Computed values

Crystal & Space group & System & Functional & Result \\
\hline
Ba2SeS & R-3m, No. 166 & N_Se defect & r2SCAN+rVV10 with HSE06 band edges & transition level ε(0/1+) measured from the VBM 0.86 eV; donor ionization energy (0/1+) 2.04 eV; acceptor ionization energy (1-/0) 1.81 eV; transition level ε(1-/0) measured down from the CBM 1.10 eV \\
vanadium antimonate (101) surface & I4_1md, No. 109 & terminated by a half-occupied layer of O over Sb, from the bulk band edges & r²SCAN & E_vac − E_VBM 4.04 eV \\
nickel digermanide (001) surface & Cmce, No. 64 & terminated by 2 Ge over Ge and, on the other side, terminated by Ge over 2 Ni & r²SCAN & surface energy averaged over both terminations 1.00 J/m²; half the trace of the mean surface stress tensor (tensile positive) 0.1 N/m \\
Cd0.625Zn0.375S & P63mc & random alloy & HSE & theoretical bandgap energy 2.55 eV \\